## LiOH, neutral O vacancy (V(O)) in a sheet, 24-atom supercell, referenced to the pure elements
DFT (PBE) results
E_form: 4.1 eV

## monoclinic HfO2 [No. 14], neutral O vacancy (V(O)) (3-fold site), Hf-rich case, periodic cell with 24 atoms
PET-OMat-S (machine-learned potential) results
E_form: 1.2 eV